Relaxed structures from a DFT study of interstitial F at the Ga core of the perfect 60° dislocation in GaAs (F-43m)

They can include metastable forms and reference structures, such as a clean host or a free molecule. Learned potentials proposed many of the starting structures, and made any amorphous part.

The defect in the dipole's cell (As288FGa288), relaxed in r2SCAN:
577
Lattice="18.9511 -19.7375 -0.8986 22.6495 19.7375 0.508 0 0 16.0337" pbc="T T T"
As 24.77 -0.431 -0.185
Ga 26.976 0.507 -0.202
As 23.008 -3.708 0.016
Ga 18.333 -2.878 -0.002
Ga 25.314 -2.863 0.019
Ga 23.177 -6.17 0.142
As 16.095 -3.753 0.084
As 20.647 -16.857 0.203
Ga 23.027 -16.022 0.202
As 23.19 -13.555 0.234
As 25.607 -10.269 0.23
Ga 20.925 -9.452 0.221
As 20.87 -6.991 0.162
As 27.957 -6.912 0.206
Ga 16.266 -6.195 0.221
As 30.331 -3.419 0.182
Ga 16.115 -16.04 0.256
As 16.273 -13.585 0.322
Ga 25.555 -12.76 0.251
Ga 18.576 -12.742 0.261
As 18.621 -10.286 0.265
Ga 27.954 -9.43 0.271
Ga 30.299 -5.972 0.27
Ga 14.066 -9.485 0.382
As 14.01 -7.061 0.387
Ga 11.646 -3.019 0.41
As 11.14 -0.645 0.38
As 11.783 -10.294 0.51
Ga 32.878 -2.725 0.473
Ga 9.475 -6.37 0.618
As 40.439 -0.435 0.65
As 7.163 -7.052 0.724
As 9.472 -3.987 0.743
As 33.491 -0.302 0.655
Ga 35.903 0.439 0.657
As 36.455 2.864 0.824
Ga 5.176 -2.854 0.873
Ga 1.206 0.443 1.039
Ga 32.137 3.959 0.996
Ga 34.44 7.036 0.954
As 5.719 -0.438 1.067
Ga 8.139 0.335 1.064
As 8.825 2.747 1.136
As 32.128 6.35 1.06
As 29.891 3.133 1.19
Ga 29.815 10.276 1.165
Ga 11.358 3.457 1.267
As 11.315 6.008 1.252
Ga 13.651 6.931 1.329
Ga 27.556 7.088 1.269
As 13.656 9.452 1.275
As 27.517 9.506 1.273
Ga 16.001 10.277 1.347
As 16.063 12.765 1.344
Ga 25.333 13.59 1.341
Ga 25.439 3.751 1.447
As 18.404 6.152 1.415
As 25.306 6.196 1.376
Ga 20.711 6.981 1.414
As 20.669 9.443 1.379
Ga 22.974 10.28 1.356
As 23.03 12.738 1.378
Ga 18.424 13.559 1.39
As 18.626 16.023 1.444
As 25.51 16.042 1.415
As 14.443 -0.54 1.547
As 16.25 2.837 1.47
As 23.202 2.864 1.533
Ga 18.554 3.687 1.504
Ga 20.999 16.865 1.456
Ga 16.672 0.389 1.675
As 21.339 -0.44 1.772
As 28.258 -0.35 1.811
Ga 23.591 0.422 1.771
As 19.513 -3.716 2.025
Ga 21.791 -2.88 1.991
Ga 30.261 0.908 2.045
As 26.601 -3.65 2.067
Ga 14.93 -2.926 2.069
Ga 28.95 -2.761 2.123
As 17.199 -16.883 2.249
Ga 19.535 -16.022 2.214
Ga 22.039 -12.731 2.238
As 22.093 -10.265 2.227
Ga 24.424 -9.448 2.224
As 17.418 -7.014 2.226
As 24.388 -6.973 2.162
Ga 19.696 -6.171 2.158
Ga 26.716 -6.129 2.186
As 19.709 -13.563 2.258
Ga 15.177 -12.734 2.34
As 29.119 -10.311 2.294
Ga 17.481 -9.461 2.274
As 31.475 -6.878 2.304
As 15.197 -10.298 2.372
Ga 12.869 -6.268 2.408
Ga 33.855 -6.116 2.443
As 12.747 -3.854 2.395
Ga 10.637 -9.526 2.537
As 34.019 -3.633 2.483
As 10.613 -7.126 2.596
Ga 36.455 -2.86 2.552
As 36.974 -0.429 2.652
Ga 39.357 0.419 2.657
Ga 32.574 0.717 2.723
Ga 6.075 -6.208 2.753
Ga 8.463 -3.092 2.789
Ga 35.455 3.782 2.85
As 6.162 -3.776 2.853
As 35.536 6.206 2.94
As 2.291 -0.414 3.031
As 33.166 3.076 2.974
As 9.051 -0.725 3.091
Ga 4.662 0.44 3.068
As 5.21 2.868 3.102
Ga 7.656 3.626 3.134
Ga 30.995 7.107 3.092
As 30.963 9.511 3.148
Ga 28.767 3.905 3.219
As 7.762 6.117 3.16
Ga 10.14 6.898 3.234
As 12.667 2.709 3.311
As 28.713 6.314 3.253
Ga 12.488 10.329 3.258
Ga 26.392 10.31 3.292
As 26.425 12.746 3.332
Ga 13.146 0.24 3.429
Ga 14.986 3.64 3.43
As 14.877 6.126 3.358
As 21.878 6.162 3.428
Ga 17.205 6.967 3.403
Ga 24.158 7.01 3.382
As 17.179 9.444 3.359
As 24.11 9.46 3.357
Ga 19.509 10.262 3.381
As 19.575 12.728 3.39
Ga 21.903 13.563 3.389
As 22.107 16.022 3.448
Ga 24.44 16.892 3.432
As 19.761 2.86 3.538
As 26.597 2.919 3.456
Ga 22.037 3.705 3.519
As 17.886 -0.444 3.73
Ga 20.145 0.412 3.733
As 24.822 -0.426 3.804
Ga 27.049 0.503 3.767
As 23.014 -3.703 4.024
Ga 18.332 -2.878 4.007
Ga 25.324 -2.864 4.031
As 16.094 -3.754 4.092
As 20.653 -16.856 4.209
Ga 23.03 -16.021 4.209
As 23.192 -13.554 4.241
As 25.608 -10.269 4.239
Ga 20.928 -9.45 4.229
As 20.873 -6.989 4.171
As 27.959 -6.913 4.216
Ga 16.265 -6.195 4.23
Ga 23.182 -6.167 4.15
As 30.339 -3.429 4.198
Ga 16.119 -16.038 4.267
As 16.274 -13.583 4.331
Ga 25.556 -12.759 4.258
Ga 18.578 -12.741 4.27
As 18.623 -10.284 4.273
Ga 27.955 -9.431 4.279
Ga 30.303 -5.983 4.28
Ga 14.066 -9.485 4.391
As 14.009 -7.062 4.396
Ga 11.645 -3.019 4.419
As 11.138 -0.644 4.391
As 11.782 -10.295 4.519
Ga 32.886 -2.736 4.483
Ga 9.474 -6.371 4.627
As 40.463 -0.439 4.637
As 7.161 -7.052 4.733
As 33.514 -0.315 4.69
Ga 35.928 0.441 4.673
As 9.471 -3.988 4.752
As 36.457 2.868 4.838
Ga 5.175 -2.854 4.882
Ga 1.222 0.444 5.037
Ga 32.137 3.954 5.019
Ga 34.44 7.035 4.967
As 5.716 -0.438 5.077
Ga 8.139 0.335 5.073
As 8.824 2.748 5.145
As 32.128 6.346 5.074
As 29.9 3.106 5.211
Ga 29.813 10.277 5.175
Ga 11.357 3.456 5.276
As 11.315 6.007 5.26
Ga 13.65 6.929 5.338
Ga 27.563 7.071 5.276
As 13.656 9.45 5.284
As 27.52 9.494 5.279
As 16.068 12.755 5.348
Ga 25.331 13.594 5.35
As 18.402 6.154 5.424
As 25.311 6.187 5.381
Ga 20.709 6.983 5.425
As 20.667 9.445 5.389
Ga 16.003 10.27 5.353
Ga 22.972 10.282 5.367
As 23.028 12.74 5.388
Ga 18.428 13.554 5.395
As 18.636 16.017 5.444
As 25.508 16.045 5.425
As 16.249 2.838 5.48
As 23.212 2.861 5.537
Ga 18.552 3.688 5.514
Ga 25.454 3.74 5.459
Ga 21.008 16.863 5.46
As 14.44 -0.541 5.557
Ga 16.668 0.389 5.686
As 21.358 -0.437 5.77
As 28.281 -0.352 5.814
Ga 23.619 0.42 5.765
As 19.515 -3.714 6.033
Ga 21.793 -2.879 5.998
As 26.607 -3.65 6.079
Ga 14.929 -2.926 6.078
Ga 28.959 -2.764 6.139
Ga 30.291 0.891 6.112
Ga 19.543 -16.019 6.22
Ga 22.043 -12.729 6.246
As 22.095 -10.264 6.236
Ga 24.425 -9.447 6.233
As 17.419 -7.013 6.234
As 24.39 -6.971 6.17
Ga 19.697 -6.169 6.166
Ga 26.719 -6.129 6.197
As 17.212 -16.879 6.254
As 19.714 -13.561 6.266
As 29.119 -10.312 6.303
Ga 17.482 -9.46 6.282
As 31.477 -6.882 6.315
Ga 15.178 -12.733 6.35
As 15.198 -10.297 6.381
Ga 12.869 -6.268 6.417
Ga 33.861 -6.13 6.446
As 12.747 -3.855 6.403
Ga 10.636 -9.526 6.547
As 34.038 -3.653 6.479
As 10.612 -7.127 6.605
Ga 36.474 -2.868 6.555
As 37.052 -0.444 6.628
Ga 39.406 0.42 6.647
Ga 6.074 -6.208 6.761
Ga 8.462 -3.092 6.798
Ga 32.622 0.715 6.761
As 6.161 -3.776 6.862
Ga 35.456 3.784 6.866
As 2.283 -0.411 7.044
As 33.166 3.082 7
As 35.537 6.207 6.951
As 9.049 -0.725 7.101
Ga 4.657 0.44 7.078
As 5.208 2.868 7.111
Ga 7.655 3.625 7.144
Ga 30.992 7.107 7.104
As 7.761 6.117 7.169
Ga 10.14 6.897 7.243
As 30.962 9.51 7.157
As 12.666 2.709 7.32
Ga 28.786 3.884 7.268
As 28.716 6.299 7.261
Ga 12.488 10.327 7.268
Ga 26.391 10.309 7.295
As 26.425 12.745 7.337
Ga 13.144 0.24 7.439
Ga 14.985 3.641 7.439
As 14.876 6.127 7.368
As 21.88 6.159 7.434
Ga 17.204 6.969 7.413
Ga 24.162 7.003 7.388
As 17.178 9.445 7.371
As 24.111 9.455 7.364
Ga 19.507 10.265 7.391
As 19.573 12.73 7.401
Ga 21.901 13.566 7.4
Ga 24.438 16.895 7.443
As 19.765 2.859 7.543
As 26.605 2.906 7.465
Ga 22.043 3.702 7.524
As 22.104 16.025 7.46
As 17.894 -0.443 7.734
Ga 20.156 0.411 7.734
As 24.82 -0.431 7.805
Ga 27.051 0.484 7.775
As 23.013 -3.705 8.031
Ga 18.333 -2.878 8.014
Ga 25.322 -2.868 8.041
As 16.095 -3.753 8.1
As 20.651 -16.856 8.22
Ga 23.029 -16.021 8.219
As 25.609 -10.268 8.247
Ga 20.928 -9.45 8.237
As 20.873 -6.989 8.178
As 27.962 -6.911 8.226
Ga 16.265 -6.195 8.237
Ga 23.18 -6.169 8.158
As 30.35 -3.421 8.21
Ga 16.13 -16.035 8.273
As 16.281 -13.581 8.339
As 23.192 -13.554 8.25
Ga 25.556 -12.759 8.267
Ga 18.582 -12.739 8.278
As 18.624 -10.283 8.281
Ga 27.956 -9.429 8.288
Ga 30.307 -5.975 8.29
Ga 14.064 -9.486 8.4
As 14.009 -7.063 8.404
Ga 11.644 -3.019 8.427
As 11.137 -0.645 8.4
As 11.78 -10.298 8.528
Ga 32.923 -2.758 8.48
Ga 9.473 -6.371 8.636
As 33.696 -0.375 8.613
Ga 36.042 0.43 8.646
As 7.161 -7.052 8.742
As 40.451 -0.434 8.662
As 9.471 -3.988 8.76
As 36.477 2.869 8.843
Ga 5.173 -2.854 8.89
Ga 32.093 3.947 9.037
Ga 34.433 7.031 8.977
As 5.713 -0.437 9.086
Ga 8.136 0.335 9.082
Ga 1.213 0.444 9.055
As 32.12 6.341 9.084
As 8.823 2.747 9.154
Ga 29.812 10.276 9.184
As 29.88 3.046 9.26
Ga 11.356 3.457 9.285
As 11.314 6.008 9.269
Ga 13.65 6.931 9.348
Ga 27.561 7.076 9.276
As 13.655 9.452 9.296
As 27.518 9.498 9.282
As 18.403 6.154 9.432
As 25.313 6.179 9.387
Ga 20.711 6.982 9.431
As 20.668 9.444 9.397
Ga 16.002 10.274 9.365
Ga 22.973 10.281 9.373
As 23.028 12.74 9.396
As 16.064 12.761 9.364
Ga 18.424 13.557 9.407
Ga 25.331 13.592 9.357
As 25.507 16.045 9.433
As 16.25 2.838 9.487
As 23.213 2.859 9.543
Ga 18.554 3.688 9.52
Ga 25.459 3.728 9.467
As 18.632 16.021 9.462
Ga 21.004 16.867 9.473
As 14.443 -0.54 9.563
Ga 16.673 0.389 9.691
As 21.358 -0.438 9.776
As 28.267 -0.358 9.804
Ga 23.62 0.417 9.77
As 19.514 -3.714 10.04
Ga 21.793 -2.88 10.005
As 26.597 -3.661 10.087
Ga 14.93 -2.926 10.086
Ga 28.938 -2.751 10.136
Ga 30.395 0.725 10.064
Ga 19.539 -16.021 10.232
As 22.092 -10.267 10.244
Ga 24.422 -9.451 10.241
As 17.419 -7.012 10.242
As 24.385 -6.977 10.179
Ga 19.697 -6.17 10.174
Ga 26.712 -6.134 10.206
As 17.207 -16.882 10.268
As 19.712 -13.563 10.276
Ga 22.04 -12.732 10.255
As 29.118 -10.31 10.312
Ga 17.482 -9.46 10.29
As 31.472 -6.872 10.331
Ga 15.181 -12.731 10.356
As 15.199 -10.296 10.389
Ga 12.869 -6.267 10.425
As 12.747 -3.854 10.412
Ga 33.854 -6.118 10.464
As 34.027 -3.639 10.512
Ga 10.636 -9.525 10.554
As 10.612 -7.126 10.613
Ga 36.463 -2.859 10.57
Ga 32.741 0.679 10.579
As 37.019 -0.435 10.682
Ga 39.382 0.418 10.68
Ga 6.074 -6.207 10.769
Ga 8.462 -3.092 10.806
As 6.161 -3.775 10.87
Ga 35.455 3.784 10.868
As 33.175 3.061 10.982
As 35.543 6.207 10.956
As 9.05 -0.725 11.108
As 2.281 -0.411 11.056
Ga 4.656 0.44 11.088
As 5.208 2.868 11.12
Ga 30.986 7.107 11.111
Ga 7.655 3.626 11.152
Ga 28.766 3.909 11.244
As 7.761 6.118 11.178
As 30.962 9.511 11.166
As 12.667 2.71 11.328
As 28.703 6.318 11.266
Ga 10.14 6.899 11.252
Ga 12.486 10.334 11.278
Ga 26.392 10.308 11.302
As 26.425 12.744 11.345
Ga 13.146 0.24 11.446
Ga 14.987 3.641 11.447
As 14.877 6.127 11.376
As 21.881 6.159 11.441
Ga 17.206 6.969 11.421
Ga 24.163 7.003 11.392
As 17.179 9.446 11.38
As 24.111 9.455 11.37
Ga 19.508 10.265 11.399
As 19.572 12.731 11.411
Ga 21.901 13.566 11.408
As 26.603 2.896 11.477
Ga 22.042 3.701 11.529
As 22.103 16.026 11.47
Ga 24.437 16.893 11.452
As 19.764 2.858 11.55
As 17.894 -0.443 11.742
Ga 20.157 0.41 11.74
As 24.819 -0.426 11.811
Ga 27.066 0.466 11.79
As 23.008 -3.707 12.039
Ga 18.333 -2.878 12.022
Ga 25.315 -2.864 12.045
As 16.095 -3.753 12.108
F 30.356 0.139 12.05
As 20.649 -16.857 12.23
Ga 23.028 -16.022 12.228
Ga 20.926 -9.452 12.246
As 20.87 -6.991 12.187
As 27.958 -6.911 12.234
Ga 16.265 -6.195 12.246
Ga 23.178 -6.17 12.166
As 30.329 -3.403 12.216
Ga 16.116 -16.04 12.282
As 16.275 -13.585 12.347
As 23.191 -13.555 12.259
Ga 25.555 -12.76 12.276
Ga 18.578 -12.742 12.287
As 18.622 -10.286 12.29
As 25.608 -10.269 12.256
Ga 27.954 -9.427 12.297
Ga 30.295 -5.953 12.301
Ga 14.066 -9.485 12.408
As 14.01 -7.061 12.412
Ga 11.645 -3.018 12.435
As 11.138 -0.644 12.408
As 11.782 -10.295 12.535
Ga 32.889 -2.696 12.493
Ga 9.474 -6.37 12.644
As 7.162 -7.051 12.75
As 40.447 -0.436 12.681
As 33.539 -0.289 12.665
Ga 35.924 0.428 12.686
As 9.472 -3.987 12.768
Ga 5.174 -2.854 12.899
As 36.46 2.859 12.851
Ga 32.121 3.938 13.031
Ga 34.438 7.035 12.98
As 5.715 -0.437 13.095
Ga 8.138 0.335 13.09
Ga 1.21 0.443 13.067
As 32.129 6.336 13.082
As 8.824 2.748 13.162
Ga 29.813 10.278 13.191
As 29.866 3.156 13.251
Ga 11.357 3.457 13.293
As 11.315 6.008 13.277
Ga 27.557 7.082 13.286
As 13.656 9.453 13.302
As 27.517 9.502 13.293
As 18.404 6.153 13.44
As 25.31 6.184 13.395
Ga 13.65 6.932 13.356
Ga 20.711 6.981 13.438
As 20.669 9.444 13.405
Ga 16.002 10.277 13.374
Ga 22.974 10.281 13.381
As 23.029 12.739 13.404
As 16.064 12.763 13.374
Ga 18.424 13.56 13.417
Ga 25.332 13.591 13.365
As 25.507 16.044 13.442
As 16.251 2.838 13.495
Ga 18.555 3.687 13.528
Ga 25.449 3.734 13.462
As 18.627 16.023 13.474
Ga 21 16.865 13.483
As 14.444 -0.54 13.572
As 23.207 2.86 13.553
Ga 16.674 0.389 13.699
As 21.356 -0.439 13.786
Ga 23.616 0.418 13.774
Ga 30.236 0.827 13.845
As 28.158 -0.343 13.922
As 19.513 -3.715 14.05
Ga 21.791 -2.881 14.014
As 26.593 -3.656 14.093
Ga 14.93 -2.926 14.094
Ga 28.927 -2.724 14.145
Ga 19.535 -16.023 14.24
Ga 24.421 -9.451 14.249
As 24.383 -6.977 14.187
Ga 19.696 -6.171 14.183
Ga 26.709 -6.13 14.212
As 17.2 -16.883 14.275
As 19.709 -13.564 14.284
Ga 22.039 -12.733 14.263
As 22.091 -10.268 14.253
As 29.118 -10.31 14.32
Ga 17.48 -9.462 14.298
As 17.417 -7.014 14.251
As 31.473 -6.873 14.33
Ga 15.174 -12.737 14.364
As 15.196 -10.3 14.397
Ga 12.869 -6.267 14.433
As 12.748 -3.854 14.42
Ga 33.852 -6.108 14.469
As 34.013 -3.625 14.508
Ga 10.637 -9.525 14.562
As 10.612 -7.126 14.621
Ga 36.45 -2.858 14.581
As 36.987 -0.43 14.687
Ga 39.361 0.418 14.688
Ga 32.496 0.7 14.71
Ga 6.075 -6.207 14.778
Ga 8.464 -3.092 14.814
As 6.162 -3.776 14.878
Ga 35.442 3.774 14.871
As 33.16 3.05 14.999
As 35.534 6.2 14.963
As 9.051 -0.725 15.116
As 2.282 -0.413 15.066
Ga 4.656 0.44 15.097
As 5.208 2.867 15.129
Ga 30.991 7.103 15.11
Ga 7.655 3.626 15.161
Ga 28.748 3.928 15.246
As 7.761 6.117 15.186
As 30.964 9.508 15.171
As 12.668 2.709 15.336
As 28.701 6.331 15.284
Ga 10.14 6.899 15.26
Ga 12.487 10.334 15.284
Ga 26.392 10.309 15.313
As 14.877 6.127 15.384
Ga 17.206 6.969 15.429
Ga 24.161 7.005 15.4
As 17.179 9.446 15.388
As 24.111 9.456 15.379
Ga 19.509 10.265 15.407
As 19.573 12.731 15.419
As 26.426 12.745 15.355
Ga 21.902 13.565 15.416
Ga 13.148 0.24 15.454
As 26.583 2.927 15.492
Ga 14.987 3.641 15.455
Ga 22.039 3.702 15.539
As 21.88 6.159 15.45
As 22.103 16.024 15.478
Ga 24.437 16.892 15.46
As 19.763 2.858 15.56
As 17.893 -0.443 15.751
Ga 20.155 0.411 15.75
